First-principles data

| Formula | Symmetry | Case | Theory | Remark | Result |
|---|---|---|---|---|---|
| amorphous InGaZnO4 | - | In atom (bonded to 5 O at 2.07 to 2.21 Å), defect-free, quenched sample 1 | r2SCAN with semicore states | such values missed their lab check, which had only other elements; a learned potential made the glass; the sign means little, as η is near 1 | ¹¹⁵In nuclear quadrupole coupling constant (C_Q) 192 MHz |
| zirconium mononitride (ZrN) | Fm-3m | Sn atom occupying a Zr lattice site (SnZr) | r²SCAN | - | q_Bader(Sn) 1.85 e; μ(Sn) 0.0 μB; trace of the relaxation volume tensor 2.7 Å3; d_min(Sn-N) 2.26 Å |
| two-atom system of uncharged Mn and Sn in free space | - | lowest electronic state found, relative to the separate atoms | scalar-relativistic Hartree-Fock | not checked against measurements | energy relative to the separated atoms at R = 0.7 Å 619.1 eV; energy relative to the separated atoms at R = 0.8 Å 383.0 eV; energy relative to the separated atoms at R = 0.9 Å 250.5 eV; energy relative to the separated atoms at R = 1 Å 166.9 eV; energy relative to the separated atoms at R = 1.1 Å 112.7 eV; energy relative to the separated atoms at R = 1.2 Å 76.48 eV |
| S substituting for Si at the metastable form of the coincidence interface of Si-terminated NiSi2(111) with O-terminated α-quartz SiO2(0001) | - | one solute atom per 0.88 nm², matched at 7:4 surface cells, rotated by 19.1°, SiO2 strained by 2.4% and 2.4% | RPBE | not checked against measurements; an idealized interface, with no sites tried inside the SiO2; the partner has distorted; the clean interface may be only metastable; the two sides sheared, so it depends on the coverage; the solute relaxes over 1 Å off that site | segregation energy at the most stable site, relative to a substitutional site in bulk NiSi2 (negative = favorable segregation) -1.42 eV |